Bi₃SbTe₆ (R3m) | HSE06 with spin-orbit coupling | minimum direct gap minus fundamental gap from HSE06 with spin-orbit coupling 0.12 eV | decrease in the HSE06 bandgap on including SOC 0.68 eV
NiTi7(CO3)16 (P-1) | r²SCAN | net spin moment 0.0 μB/atom